Relaxed structures from a DFT study of these cases:
- a 2-atom Sn cluster on bare wurtzite ZnO(10-10)
- a single Sn adatom on bare wurtzite ZnO(10-10)
- a 3-atom Sn cluster on bare wurtzite ZnO(10-10)
- a 4-atom Sn cluster on bare wurtzite ZnO(10-10)

They can include metastable forms and reference structures, such as a clean host or a free molecule. Learned potentials proposed many of the starting structures, and made any amorphous part.

A slab (O64Sn3Zn64), relaxed in r2SCAN+rVV10 with the first 64 atoms held:
131
Lattice="12.9027 0 0 0 10.3924 0 0 0 27.8" pbc="T T F"
O 1.607 1.972 2
O 4.833 1.972 2
O 8.059 1.972 2
O 11.284 1.972 2
O 1.607 7.168 2
O 4.833 7.168 2
O 8.059 7.168 2
O 11.284 7.168 2
Zn 1.607 0.163 2.344
Zn 4.833 0.163 2.344
Zn 8.059 0.163 2.344
Zn 11.284 0.163 2.344
Zn 1.607 5.359 2.344
Zn 4.833 5.359 2.344
Zn 8.059 5.359 2.344
Zn 11.284 5.359 2.344
Zn 3.22 2.578 2.815
Zn 6.446 2.578 2.815
Zn 9.671 2.578 2.815
Zn 12.897 2.578 2.815
Zn 3.22 7.774 2.815
Zn 6.446 7.774 2.815
Zn 9.671 7.774 2.815
Zn 12.897 7.774 2.815
O 3.22 4.541 2.964
O 6.446 4.541 2.964
O 9.671 4.541 2.964
O 12.897 4.541 2.964
O 3.22 9.737 2.964
O 6.446 9.737 2.964
O 9.671 9.737 2.964
O 12.897 9.737 2.964
O 3.22 1.941 4.765
O 6.446 1.941 4.765
O 9.671 1.941 4.765
O 12.897 1.941 4.765
O 3.22 7.137 4.765
O 6.446 7.137 4.765
O 9.671 7.137 4.765
O 12.897 7.137 4.765
Zn 3.22 5.179 4.878
Zn 6.446 5.179 4.878
Zn 9.671 5.179 4.878
Zn 12.897 5.179 4.878
Zn 3.22 10.376 4.878
Zn 6.446 10.376 4.878
Zn 9.671 10.376 4.878
Zn 12.897 10.376 4.878
Zn 1.607 2.556 5.675
Zn 4.833 2.556 5.675
Zn 8.059 2.556 5.675
Zn 11.284 2.556 5.675
Zn 1.607 7.752 5.675
Zn 4.833 7.752 5.675
Zn 8.059 7.752 5.675
Zn 11.284 7.752 5.675
O 1.607 4.53 5.758
O 4.833 4.53 5.758
O 8.059 4.53 5.758
O 11.284 4.53 5.758
O 1.607 9.726 5.758
O 4.833 9.726 5.758
O 8.059 9.726 5.758
O 11.284 9.726 5.758
O 11.284 1.926 7.544
O 1.599 1.941 7.567
O 4.833 1.941 7.569
O 8.067 1.94 7.567
Zn 1.62 5.165 7.626
Zn 8.046 5.165 7.626
Zn 11.284 5.171 7.611
O 1.589 7.137 7.569
O 4.833 7.128 7.565
O 8.077 7.137 7.569
O 11.284 7.134 7.555
Zn 11.284 10.349 7.637
Zn 1.609 10.357 7.64
Zn 4.833 10.354 7.643
Zn 8.056 10.357 7.64
Zn 4.833 5.152 7.651
Zn 3.211 2.583 8.448
Zn 6.455 2.583 8.448
Zn 3.212 7.774 8.443
Zn 6.454 7.774 8.443
Zn 9.697 2.545 8.475
Zn 12.871 2.546 8.475
O 9.676 4.516 8.502
O 12.892 4.517 8.502
Zn 9.698 7.8 8.474
Zn 12.87 7.799 8.474
O 9.669 9.753 8.549
O 12.899 9.753 8.549
O 3.214 4.544 8.567
O 6.452 4.544 8.567
O 3.22 9.734 8.551
O 6.445 9.734 8.551
Zn 0.054 5.176 10.346
Zn 9.611 5.176 10.345
O 9.719 1.947 10.373
O 12.85 1.948 10.373
O 3.205 1.95 10.369
O 6.461 1.95 10.369
O 3.21 7.134 10.363
O 6.456 7.134 10.363
O 9.695 7.132 10.352
O 12.873 7.132 10.353
Zn 3.208 5.168 10.523
Zn 6.457 5.167 10.523
Zn 9.702 10.349 10.504
Zn 12.866 10.349 10.503
Zn 3.212 10.37 10.497
Zn 6.454 10.37 10.497
Zn 1.571 2.731 10.994
Zn 8.095 2.732 10.994
Zn 4.833 2.75 10.972
Zn 1.582 7.956 10.964
Zn 4.833 7.955 10.959
Zn 8.084 7.955 10.964
O 11.284 4.567 11.246
O 1.57 4.558 11.326
O 4.833 4.563 11.323
O 8.096 4.558 11.326
O 11.284 9.684 11.315
O 1.598 9.766 11.312
O 4.833 9.767 11.303
O 8.068 9.766 11.313
Zn 11.284 2.533 11.384
Zn 11.284 7.817 11.363
Sn 11.282 5.642 13.058
Sn 11.281 2.807 13.994
Sn 11.277 4.708 15.845

A slab (O64Sn3Zn64), relaxed in r2SCAN+rVV10 with the first 64 atoms held:
131
Lattice="12.9027 0 0 0 10.3924 0 0 0 27.8" pbc="T T F"
O 1.607 1.972 2
O 4.833 1.972 2
O 8.059 1.972 2
O 11.284 1.972 2
O 1.607 7.168 2
O 4.833 7.168 2
O 8.059 7.168 2
O 11.284 7.168 2
Zn 1.607 0.163 2.344
Zn 4.833 0.163 2.344
Zn 8.059 0.163 2.344
Zn 11.284 0.163 2.344
Zn 1.607 5.359 2.344
Zn 4.833 5.359 2.344
Zn 8.059 5.359 2.344
Zn 11.284 5.359 2.344
Zn 3.22 2.578 2.815
Zn 6.446 2.578 2.815
Zn 9.671 2.578 2.815
Zn 12.897 2.578 2.815
Zn 3.22 7.774 2.815
Zn 6.446 7.774 2.815
Zn 9.671 7.774 2.815
Zn 12.897 7.774 2.815
O 3.22 4.541 2.964
O 6.446 4.541 2.964
O 9.671 4.541 2.964
O 12.897 4.541 2.964
O 3.22 9.737 2.964
O 6.446 9.737 2.964
O 9.671 9.737 2.964
O 12.897 9.737 2.964
O 3.22 1.941 4.765
O 6.446 1.941 4.765
O 9.671 1.941 4.765
O 12.897 1.941 4.765
O 3.22 7.137 4.765
O 6.446 7.137 4.765
O 9.671 7.137 4.765
O 12.897 7.137 4.765
Zn 3.22 5.179 4.878
Zn 6.446 5.179 4.878
Zn 9.671 5.179 4.878
Zn 12.897 5.179 4.878
Zn 3.22 10.376 4.878
Zn 6.446 10.376 4.878
Zn 9.671 10.376 4.878
Zn 12.897 10.376 4.878
Zn 1.607 2.556 5.675
Zn 4.833 2.556 5.675
Zn 8.059 2.556 5.675
Zn 11.284 2.556 5.675
Zn 1.607 7.752 5.675
Zn 4.833 7.752 5.675
Zn 8.059 7.752 5.675
Zn 11.284 7.752 5.675
O 1.607 4.53 5.758
O 4.833 4.53 5.758
O 8.059 4.53 5.758
O 11.284 4.53 5.758
O 1.607 9.726 5.758
O 4.833 9.726 5.758
O 8.059 9.726 5.758
O 11.284 9.726 5.758
O 8.059 1.93 7.548
O 1.607 1.93 7.567
O 4.849 1.936 7.568
O 11.268 1.936 7.568
Zn 1.607 5.151 7.642
Zn 4.821 5.158 7.633
Zn 8.059 5.154 7.636
Zn 11.296 5.158 7.633
O 1.607 7.13 7.564
O 4.831 7.135 7.56
O 8.059 7.13 7.553
O 11.286 7.135 7.56
Zn 4.829 10.359 7.636
Zn 8.058 10.361 7.624
Zn 11.288 10.359 7.636
Zn 1.607 10.348 7.651
Zn 3.23 2.572 8.448
Zn 12.887 2.573 8.448
Zn 3.221 7.776 8.445
Zn 6.454 7.768 8.445
Zn 9.663 7.768 8.445
Zn 12.896 7.776 8.445
Zn 6.475 2.586 8.476
Zn 9.643 2.585 8.476
O 6.436 4.542 8.515
O 9.681 4.542 8.515
O 6.452 9.731 8.544
O 9.664 9.732 8.545
O 3.217 4.534 8.552
O 12.9 4.534 8.552
O 3.227 9.736 8.569
O 12.891 9.736 8.569
O 6.428 7.115 10.333
O 9.689 7.115 10.333
Zn 6.421 0.009 10.423
Zn 9.695 0.009 10.423
O 3.232 1.927 10.367
O 12.884 1.927 10.367
O 6.495 1.954 10.363
O 9.623 1.954 10.364
O 3.222 7.131 10.361
O 12.895 7.131 10.361
Zn 6.429 5.121 10.456
Zn 9.687 5.121 10.455
Zn 3.22 5.159 10.499
Zn 12.896 5.159 10.499
Zn 3.235 10.358 10.523
Zn 12.881 10.358 10.523
Zn 1.607 2.74 10.97
Zn 4.865 2.732 10.984
Zn 11.253 2.732 10.984
Zn 1.608 7.946 10.973
Zn 4.838 7.941 10.979
Zn 11.28 7.941 10.979
O 8.058 4.586 11.238
Zn 8.059 7.643 11.158
O 4.827 4.547 11.316
O 11.289 4.548 11.316
O 1.607 4.551 11.311
O 8.058 9.684 11.267
O 1.607 9.756 11.321
O 4.872 9.754 11.341
O 11.244 9.754 11.341
Zn 8.059 2.697 11.395
Sn 8.059 9.182 13.34
Sn 8.059 1.732 13.833
Sn 8.056 0.133 15.937

A slab (O64Sn3Zn64), relaxed in PBEsol with the first 64 atoms held:
131
Lattice="12.9027 0 0 0 10.3924 0 0 0 27.8" pbc="T T F"
O 1.607 1.972 2
O 4.833 1.972 2
O 8.059 1.972 2
O 11.284 1.972 2
O 1.607 7.168 2
O 4.833 7.168 2
O 8.059 7.168 2
O 11.284 7.168 2
Zn 1.607 0.163 2.344
Zn 4.833 0.163 2.344
Zn 8.059 0.163 2.344
Zn 11.284 0.163 2.344
Zn 1.607 5.359 2.344
Zn 4.833 5.359 2.344
Zn 8.059 5.359 2.344
Zn 11.284 5.359 2.344
Zn 3.22 2.578 2.815
Zn 6.446 2.578 2.815
Zn 9.671 2.578 2.815
Zn 12.897 2.578 2.815
Zn 3.22 7.774 2.815
Zn 6.446 7.774 2.815
Zn 9.671 7.774 2.815
Zn 12.897 7.774 2.815
O 3.22 4.541 2.964
O 6.446 4.541 2.964
O 9.671 4.541 2.964
O 12.897 4.541 2.964
O 3.22 9.737 2.964
O 6.446 9.737 2.964
O 9.671 9.737 2.964
O 12.897 9.737 2.964
O 3.22 1.941 4.765
O 6.446 1.941 4.765
O 9.671 1.941 4.765
O 12.897 1.941 4.765
O 3.22 7.137 4.765
O 6.446 7.137 4.765
O 9.671 7.137 4.765
O 12.897 7.137 4.765
Zn 3.22 5.179 4.878
Zn 6.446 5.179 4.878
Zn 9.671 5.179 4.878
Zn 12.897 5.179 4.878
Zn 3.22 10.376 4.878
Zn 6.446 10.376 4.878
Zn 9.671 10.376 4.878
Zn 12.897 10.376 4.878
Zn 1.607 2.556 5.675
Zn 4.833 2.556 5.675
Zn 8.059 2.556 5.675
Zn 11.284 2.556 5.675
Zn 1.607 7.752 5.675
Zn 4.833 7.752 5.675
Zn 8.059 7.752 5.675
Zn 11.284 7.752 5.675
O 1.607 4.53 5.758
O 4.833 4.53 5.758
O 8.059 4.53 5.758
O 11.284 4.53 5.758
O 1.607 9.726 5.758
O 4.833 9.726 5.758
O 8.059 9.726 5.758
O 11.284 9.726 5.758
O 1.579 1.933 7.543
O 4.861 1.933 7.543
O 8.033 1.945 7.596
O 11.31 1.945 7.596
Zn 1.534 5.174 7.6
Zn 4.905 5.174 7.6
O 1.571 7.144 7.559
O 4.869 7.144 7.559
O 8.053 7.124 7.577
O 11.29 7.124 7.577
Zn 1.565 10.368 7.617
Zn 4.875 10.368 7.617
Zn 8.053 5.135 7.665
Zn 11.29 5.135 7.665
Zn 8.047 10.359 7.665
Zn 11.296 10.359 7.665
O 3.22 4.537 8.348
Zn 3.22 2.572 8.403
Zn 3.22 7.774 8.365
Zn 0.034 2.57 8.546
Zn 6.406 2.57 8.546
Zn 9.671 2.567 8.47
Zn 6.459 7.785 8.488
Zn 9.671 7.773 8.455
Zn 12.884 7.785 8.488
O 3.22 9.726 8.472
O 0.006 4.546 8.627
O 6.434 4.546 8.627
O 9.671 4.535 8.585
O 0.012 9.748 8.643
O 6.428 9.748 8.643
O 9.671 9.739 8.582
Zn 3.22 0.131 10.239
Zn 3.22 5.086 10.157
O 3.22 7.075 10.239
O 3.22 2.04 10.258
O 9.671 1.943 10.411
O 0.013 7.117 10.416
O 6.428 7.117 10.416
O 9.671 7.131 10.388
O 0.08 1.979 10.469
O 6.36 1.979 10.469
Zn 9.671 5.153 10.545
Zn 9.671 10.366 10.545
Zn 0.043 0.02 10.587
Zn 6.397 0.02 10.587
Zn 0.047 5.129 10.576
Zn 6.393 5.129 10.576
Zn 8.031 2.749 11.004
Zn 11.311 2.749 11.004
Zn 1.657 7.85 11.008
Zn 4.783 7.85 11.008
Zn 8.055 7.963 10.976
Zn 11.288 7.963 10.976
O 1.762 4.61 11.394
O 4.678 4.609 11.394
O 8.035 4.569 11.361
O 11.307 4.569 11.361
O 1.763 9.713 11.392
O 4.677 9.713 11.391
O 8.025 9.77 11.354
O 11.318 9.77 11.354
Zn 1.683 2.553 11.504
Zn 4.756 2.553 11.505
Sn 3.22 4.957 13.034
Sn 3.221 9.692 13.097
Sn 3.219 2.109 13.644

A slab (O64Sn3Zn64), relaxed in rev-vdW-DF2 with the first 64 atoms held:
131
Lattice="12.9027 0 0 0 10.3924 0 0 0 27.8" pbc="T T F"
O 1.607 1.972 2
O 4.833 1.972 2
O 8.059 1.972 2
O 11.284 1.972 2
O 1.607 7.168 2
O 4.833 7.168 2
O 8.059 7.168 2
O 11.284 7.168 2
Zn 1.607 0.163 2.344
Zn 4.833 0.163 2.344
Zn 8.059 0.163 2.344
Zn 11.284 0.163 2.344
Zn 1.607 5.359 2.344
Zn 4.833 5.359 2.344
Zn 8.059 5.359 2.344
Zn 11.284 5.359 2.344
Zn 3.22 2.578 2.815
Zn 6.446 2.578 2.815
Zn 9.671 2.578 2.815
Zn 12.897 2.578 2.815
Zn 3.22 7.774 2.815
Zn 6.446 7.774 2.815
Zn 9.671 7.774 2.815
Zn 12.897 7.774 2.815
O 3.22 4.541 2.964
O 6.446 4.541 2.964
O 9.671 4.541 2.964
O 12.897 4.541 2.964
O 3.22 9.737 2.964
O 6.446 9.737 2.964
O 9.671 9.737 2.964
O 12.897 9.737 2.964
O 3.22 1.941 4.765
O 6.446 1.941 4.765
O 9.671 1.941 4.765
O 12.897 1.941 4.765
O 3.22 7.137 4.765
O 6.446 7.137 4.765
O 9.671 7.137 4.765
O 12.897 7.137 4.765
Zn 3.22 5.179 4.878
Zn 6.446 5.179 4.878
Zn 9.671 5.179 4.878
Zn 12.897 5.179 4.878
Zn 3.22 10.376 4.878
Zn 6.446 10.376 4.878
Zn 9.671 10.376 4.878
Zn 12.897 10.376 4.878
Zn 1.607 2.556 5.675
Zn 4.833 2.556 5.675
Zn 8.059 2.556 5.675
Zn 11.284 2.556 5.675
Zn 1.607 7.752 5.675
Zn 4.833 7.752 5.675
Zn 8.059 7.752 5.675
Zn 11.284 7.752 5.675
O 1.607 4.53 5.758
O 4.833 4.53 5.758
O 8.059 4.53 5.758
O 11.284 4.53 5.758
O 1.607 9.726 5.758
O 4.833 9.726 5.758
O 8.059 9.726 5.758
O 11.284 9.726 5.758
O 1.579 1.932 7.565
O 4.86 1.932 7.565
O 8.033 1.948 7.619
O 11.309 1.948 7.619
Zn 1.534 5.162 7.624
Zn 4.906 5.162 7.624
O 1.569 7.143 7.576
O 4.871 7.143 7.576
O 8.055 7.125 7.598
O 11.288 7.125 7.598
Zn 1.563 10.356 7.641
Zn 4.877 10.356 7.641
Zn 8.054 5.127 7.692
Zn 11.289 5.127 7.692
Zn 8.048 10.352 7.692
Zn 11.295 10.352 7.692
O 3.22 4.529 8.402
Zn 3.22 7.758 8.419
Zn 3.22 2.549 8.47
Zn 9.671 2.555 8.532
Zn 6.46 7.772 8.542
Zn 9.671 7.76 8.516
Zn 12.883 7.772 8.542
O 3.22 9.723 8.527
Zn 0.035 2.556 8.604
Zn 6.404 2.556 8.605
O 9.671 4.536 8.647
O 9.671 9.739 8.644
O 0.006 4.545 8.685
O 6.434 4.545 8.685
O 0.011 9.748 8.702
O 6.429 9.748 8.702
Zn 3.22 5.052 10.229
Zn 3.22 0.112 10.315
O 3.22 2.036 10.347
O 3.22 7.065 10.303
O 9.671 1.943 10.491
O 0.085 1.977 10.543
O 6.355 1.977 10.543
O 0.009 7.113 10.483
O 6.431 7.113 10.483
O 9.671 7.129 10.465
Zn 9.671 5.14 10.627
Zn 9.671 10.356 10.627
Zn 0.047 0.008 10.67
Zn 6.394 0.008 10.67
Zn 0.048 5.115 10.656
Zn 6.392 5.115 10.656
Zn 1.659 7.822 11.129
Zn 4.781 7.821 11.129
Zn 8.054 7.937 11.127
Zn 11.289 7.937 11.127
Zn 8.027 2.723 11.157
Zn 11.316 2.723 11.157
O 1.769 4.617 11.508
O 4.671 4.618 11.508
O 8.034 4.563 11.481
O 11.309 4.563 11.481
O 1.77 9.701 11.504
O 4.67 9.701 11.504
O 8.023 9.765 11.475
O 11.32 9.765 11.475
Zn 1.685 2.536 11.638
Zn 4.754 2.536 11.638
Sn 3.22 5.028 13.153
Sn 3.221 9.698 13.243
Sn 3.219 2.149 13.829

A slab (O64Sn3Zn64), relaxed in PBEsol with the first 64 atoms held:
131
Lattice="12.9027 0 0 0 10.3924 0 0 0 27.8" pbc="T T F"
O 1.607 1.972 2
O 4.833 1.972 2
O 8.059 1.972 2
O 11.284 1.972 2
O 1.607 7.168 2
O 4.833 7.168 2
O 8.059 7.168 2
O 11.284 7.168 2
Zn 1.607 0.163 2.344
Zn 4.833 0.163 2.344
Zn 8.059 0.163 2.344
Zn 11.284 0.163 2.344
Zn 1.607 5.359 2.344
Zn 4.833 5.359 2.344
Zn 8.059 5.359 2.344
Zn 11.284 5.359 2.344
Zn 3.22 2.578 2.815
Zn 6.446 2.578 2.815
Zn 9.671 2.578 2.815
Zn 12.897 2.578 2.815
Zn 3.22 7.774 2.815
Zn 6.446 7.774 2.815
Zn 9.671 7.774 2.815
Zn 12.897 7.774 2.815
O 3.22 4.541 2.964
O 6.446 4.541 2.964
O 9.671 4.541 2.964
O 12.897 4.541 2.964
O 3.22 9.737 2.964
O 6.446 9.737 2.964
O 9.671 9.737 2.964
O 12.897 9.737 2.964
O 3.22 1.941 4.765
O 6.446 1.941 4.765
O 9.671 1.941 4.765
O 12.897 1.941 4.765
O 3.22 7.137 4.765
O 6.446 7.137 4.765
O 9.671 7.137 4.765
O 12.897 7.137 4.765
Zn 3.22 5.179 4.878
Zn 6.446 5.179 4.878
Zn 9.671 5.179 4.878
Zn 12.897 5.179 4.878
Zn 3.22 10.376 4.878
Zn 6.446 10.376 4.878
Zn 9.671 10.376 4.878
Zn 12.897 10.376 4.878
Zn 1.607 2.556 5.675
Zn 4.833 2.556 5.675
Zn 8.059 2.556 5.675
Zn 11.284 2.556 5.675
Zn 1.607 7.752 5.675
Zn 4.833 7.752 5.675
Zn 8.059 7.752 5.675
Zn 11.284 7.752 5.675
O 1.607 4.53 5.758
O 4.833 4.53 5.758
O 8.059 4.53 5.758
O 11.284 4.53 5.758
O 1.607 9.726 5.758
O 4.833 9.726 5.758
O 8.059 9.726 5.758
O 11.284 9.726 5.758
O 1.597 1.941 7.571
O 4.833 1.94 7.573
O 8.069 1.941 7.571
O 11.284 1.928 7.551
Zn 1.62 5.164 7.631
Zn 8.046 5.164 7.631
Zn 11.284 5.17 7.617
O 1.589 7.137 7.572
O 4.833 7.128 7.568
O 8.076 7.137 7.572
O 11.284 7.135 7.56
Zn 11.284 10.348 7.642
Zn 1.608 10.355 7.645
Zn 4.833 10.352 7.647
Zn 8.057 10.355 7.645
Zn 4.833 5.151 7.655
Zn 9.697 2.546 8.488
Zn 12.871 2.546 8.488
Zn 3.211 2.583 8.455
Zn 6.455 2.583 8.455
O 9.675 4.519 8.516
O 12.893 4.519 8.516
Zn 3.212 7.775 8.45
Zn 6.454 7.775 8.45
Zn 9.697 7.8 8.482
Zn 12.871 7.799 8.482
O 3.215 4.545 8.578
O 6.451 4.545 8.578
O 3.22 9.736 8.563
O 6.446 9.736 8.563
O 9.67 9.755 8.563
O 12.898 9.755 8.563
O 3.206 1.949 10.38
O 6.46 1.949 10.381
O 9.719 1.945 10.391
O 12.849 1.945 10.391
Zn 0.059 5.179 10.365
Zn 9.607 5.179 10.365
O 3.212 7.133 10.375
O 6.454 7.133 10.375
O 9.693 7.135 10.367
O 12.875 7.135 10.367
Zn 3.21 5.169 10.54
Zn 6.456 5.169 10.54
Zn 9.702 10.347 10.523
Zn 12.866 10.347 10.523
Zn 3.213 10.371 10.516
Zn 6.453 10.371 10.516
Zn 1.573 2.745 10.988
Zn 8.094 2.746 10.988
Zn 4.833 2.768 10.964
Zn 1.585 7.972 10.957
Zn 4.833 7.971 10.953
Zn 8.081 7.971 10.957
O 11.284 4.568 11.256
O 11.284 9.693 11.347
O 1.599 9.775 11.34
O 4.833 9.775 11.332
O 8.066 9.774 11.34
Zn 11.284 2.54 11.406
O 1.574 4.565 11.353
O 4.833 4.572 11.351
O 8.092 4.565 11.353
Zn 11.284 7.824 11.377
Sn 11.283 5.672 13.07
Sn 11.282 2.85 14.01
Sn 11.28 4.758 15.858

A slab (O64Sn3Zn64), relaxed in rev-vdW-DF2 with the first 64 atoms held:
131
Lattice="12.9027 0 0 0 10.3924 0 0 0 27.8" pbc="T T F"
O 1.607 1.972 2
O 4.833 1.972 2
O 8.059 1.972 2
O 11.284 1.972 2
O 1.607 7.168 2
O 4.833 7.168 2
O 8.059 7.168 2
O 11.284 7.168 2
Zn 1.607 0.163 2.344
Zn 4.833 0.163 2.344
Zn 8.059 0.163 2.344
Zn 11.284 0.163 2.344
Zn 1.607 5.359 2.344
Zn 4.833 5.359 2.344
Zn 8.059 5.359 2.344
Zn 11.284 5.359 2.344
Zn 3.22 2.578 2.815
Zn 6.446 2.578 2.815
Zn 9.671 2.578 2.815
Zn 12.897 2.578 2.815
Zn 3.22 7.774 2.815
Zn 6.446 7.774 2.815
Zn 9.671 7.774 2.815
Zn 12.897 7.774 2.815
O 3.22 4.541 2.964
O 6.446 4.541 2.964
O 9.671 4.541 2.964
O 12.897 4.541 2.964
O 3.22 9.737 2.964
O 6.446 9.737 2.964
O 9.671 9.737 2.964
O 12.897 9.737 2.964
O 3.22 1.941 4.765
O 6.446 1.941 4.765
O 9.671 1.941 4.765
O 12.897 1.941 4.765
O 3.22 7.137 4.765
O 6.446 7.137 4.765
O 9.671 7.137 4.765
O 12.897 7.137 4.765
Zn 3.22 5.179 4.878
Zn 6.446 5.179 4.878
Zn 9.671 5.179 4.878
Zn 12.897 5.179 4.878
Zn 3.22 10.376 4.878
Zn 6.446 10.376 4.878
Zn 9.671 10.376 4.878
Zn 12.897 10.376 4.878
Zn 1.607 2.556 5.675
Zn 4.833 2.556 5.675
Zn 8.059 2.556 5.675
Zn 11.284 2.556 5.675
Zn 1.607 7.752 5.675
Zn 4.833 7.752 5.675
Zn 8.059 7.752 5.675
Zn 11.284 7.752 5.675
O 1.607 4.53 5.758
O 4.833 4.53 5.758
O 8.059 4.53 5.758
O 11.284 4.53 5.758
O 1.607 9.726 5.758
O 4.833 9.726 5.758
O 8.059 9.726 5.758
O 11.284 9.726 5.758
O 1.598 1.942 7.592
O 4.833 1.942 7.594
O 8.067 1.942 7.592
O 11.284 1.928 7.571
Zn 11.284 5.16 7.64
O 1.59 7.138 7.594
O 4.833 7.129 7.59
O 8.076 7.138 7.594
O 11.284 7.136 7.581
Zn 4.833 5.142 7.681
Zn 1.621 5.154 7.656
Zn 8.044 5.154 7.656
Zn 1.609 10.346 7.669
Zn 4.833 10.344 7.673
Zn 8.056 10.346 7.669
Zn 11.284 10.337 7.665
Zn 9.697 2.531 8.543
Zn 12.871 2.531 8.543
Zn 3.211 2.571 8.514
Zn 6.455 2.571 8.514
Zn 3.212 7.762 8.51
Zn 6.453 7.762 8.51
Zn 9.697 7.783 8.543
Zn 12.871 7.783 8.543
O 3.215 4.546 8.64
O 6.451 4.546 8.64
O 9.675 4.518 8.572
O 12.893 4.518 8.572
O 3.22 9.737 8.623
O 6.445 9.737 8.624
O 9.669 9.753 8.619
O 12.899 9.752 8.619
Zn 0.052 5.16 10.438
Zn 9.614 5.16 10.438
O 9.699 7.129 10.444
O 12.869 7.129 10.445
O 3.206 1.947 10.456
O 6.46 1.947 10.456
O 9.719 1.942 10.462
O 12.849 1.942 10.462
O 3.211 7.13 10.45
O 6.455 7.13 10.45
Zn 3.207 5.155 10.623
Zn 6.458 5.155 10.623
Zn 9.7 10.334 10.595
Zn 12.868 10.334 10.595
Zn 3.212 10.358 10.595
Zn 6.454 10.358 10.595
Zn 1.571 2.723 11.132
Zn 4.833 2.742 11.114
Zn 8.095 2.723 11.132
Zn 1.58 7.945 11.102
Zn 4.833 7.946 11.103
Zn 8.086 7.945 11.102
O 11.284 4.555 11.378
Zn 11.284 2.51 11.52
O 1.565 4.562 11.47
O 4.833 4.566 11.472
O 8.1 4.562 11.471
Zn 11.284 7.813 11.505
O 11.284 9.694 11.459
O 1.598 9.767 11.459
O 4.833 9.769 11.451
O 8.067 9.767 11.459
Sn 11.283 5.647 13.21
Sn 11.282 2.777 14.148
Sn 11.279 4.691 16.028

A slab (O64Sn4Zn64), relaxed in r2SCAN+rVV10 with the first 64 atoms held:
132
Lattice="12.9027 0 0 0 10.3924 0 0 0 27.8" pbc="T T F"
O 1.607 1.972 2
O 4.833 1.972 2
O 8.059 1.972 2
O 11.284 1.972 2
O 1.607 7.168 2
O 4.833 7.168 2
O 8.059 7.168 2
O 11.284 7.168 2
Zn 1.607 0.163 2.344
Zn 4.833 0.163 2.344
Zn 8.059 0.163 2.344
Zn 11.284 0.163 2.344
Zn 1.607 5.359 2.344
Zn 4.833 5.359 2.344
Zn 8.059 5.359 2.344
Zn 11.284 5.359 2.344
Zn 3.22 2.578 2.815
Zn 6.446 2.578 2.815
Zn 9.671 2.578 2.815
Zn 12.897 2.578 2.815
Zn 3.22 7.774 2.815
Zn 6.446 7.774 2.815
Zn 9.671 7.774 2.815
Zn 12.897 7.774 2.815
O 3.22 4.541 2.964
O 6.446 4.541 2.964
O 9.671 4.541 2.964
O 12.897 4.541 2.964
O 3.22 9.737 2.964
O 6.446 9.737 2.964
O 9.671 9.737 2.964
O 12.897 9.737 2.964
O 3.22 1.941 4.765
O 6.446 1.941 4.765
O 9.671 1.941 4.765
O 12.897 1.941 4.765
O 3.22 7.137 4.765
O 6.446 7.137 4.765
O 9.671 7.137 4.765
O 12.897 7.137 4.765
Zn 3.22 5.179 4.878
Zn 6.446 5.179 4.878
Zn 9.671 5.179 4.878
Zn 12.897 5.179 4.878
Zn 3.22 10.376 4.878
Zn 6.446 10.376 4.878
Zn 9.671 10.376 4.878
Zn 12.897 10.376 4.878
Zn 1.607 2.556 5.675
Zn 4.833 2.556 5.675
Zn 8.059 2.556 5.675
Zn 11.284 2.556 5.675
Zn 1.607 7.752 5.675
Zn 4.833 7.752 5.675
Zn 8.059 7.752 5.675
Zn 11.284 7.752 5.675
O 1.607 4.53 5.758
O 4.833 4.53 5.758
O 8.059 4.53 5.758
O 11.284 4.53 5.758
O 1.607 9.726 5.758
O 4.833 9.726 5.758
O 8.059 9.726 5.758
O 11.284 9.726 5.758
O 1.623 1.944 7.577
O 4.86 1.933 7.56
O 8.042 1.934 7.556
O 11.274 1.938 7.568
Zn 1.595 5.148 7.635
Zn 4.836 5.148 7.637
Zn 8.063 5.154 7.631
Zn 11.294 5.156 7.639
O 1.585 7.127 7.55
O 4.84 7.132 7.561
O 8.063 7.135 7.557
O 11.292 7.138 7.57
Zn 1.587 10.37 7.627
Zn 4.856 10.367 7.622
Zn 8.043 10.367 7.634
Zn 11.283 10.36 7.639
Zn 3.206 7.759 8.41
Zn 6.454 7.755 8.446
Zn 3.266 2.582 8.475
Zn 6.453 2.584 8.53
Zn 9.638 2.602 8.46
Zn 12.895 2.574 8.456
O 3.213 4.537 8.512
O 6.453 4.547 8.52
O 9.678 4.563 8.539
Zn 9.673 7.752 8.453
Zn 12.901 7.781 8.466
O 3.225 9.723 8.5
O 9.655 9.718 8.542
O 12.896 4.536 8.557
O 6.444 9.72 8.596
O 12.895 9.744 8.577
Zn 3.192 0.014 10.348
O 9.657 1.956 10.331
O 3.158 7.085 10.294
Zn 9.716 0.015 10.407
O 12.894 1.932 10.378
O 3.287 1.954 10.375
O 6.451 1.953 10.388
O 0.014 7.146 10.387
O 6.499 7.098 10.357
O 9.658 7.139 10.383
Zn 6.383 0.018 10.466
Zn 3.2 5.096 10.458
Zn 6.483 5.066 10.472
Zn 9.653 5.135 10.494
Zn 0.003 5.163 10.505
Zn 12.892 10.366 10.531
Zn 1.639 2.713 10.982
Zn 11.264 2.758 10.985
Zn 4.816 7.675 10.965
Zn 1.627 7.948 11.041
Zn 8.06 7.925 11.039
Zn 11.288 7.926 10.991
O 4.831 4.578 11.249
O 1.6 4.528 11.316
O 8.074 4.502 11.308
O 11.285 4.576 11.311
O 4.769 9.586 11.268
O 11.258 9.746 11.325
O 1.653 9.787 11.328
Zn 8.07 2.629 11.386
Zn 4.867 2.694 11.396
O 8.054 9.79 11.366
Sn 8.243 0.624 13.236
Sn 3.944 9.333 13.31
Sn 5.394 1.404 13.685
Sn 6.53 9.484 14.851
